Simulation summary

Calculations on Ru2TaSc (P4/mmm) with r2SCAN meta-GGA yield a Sc 3d contribution to N(EF) in states per eV per Sc atom of 0.12, a Ta 5d contribution to N(EF) in states per eV per Ta atom of 0.18 and a Ru 4d contribution to N(EF) in states per eV per Ru atom of 0.12.
Calculations on Ir6RhFe2 (P-1) with r2SCAN meta-GGA yield a Fe 3d contribution to N(EF) in states per eV per Fe atom of 0.65, a Rh 4d contribution to N(EF) in states per eV per Rh atom of 0.72 and an Ir 5d contribution to N(EF) in states per eV per Ir atom of 0.93.
Calculations on Hf5ZrFe4 (P4/mmm) with r2SCAN meta-GGA yield a Hf 5d contribution to N(EF) in states per eV per Hf atom of 0.50, a Zr 4d contribution to N(EF) in states per eV per Zr atom of 1.37 and a Fe 3d contribution to N(EF) in states per eV per Fe atom of 0.43.
Calculations on Sr3Zn9In2 (Immm) with r2SCAN meta-GGA yield a Sr 4d contribution to N(EF) in states per eV per Sr atom of 0.76, a Zn 3d contribution to N(EF) in states per eV per Zn atom of 0.008, an In 5s contribution to N(EF) in states per eV per In atom of 0.060 and an In 5p contribution to N(EF) in states per eV per In atom of 0.54.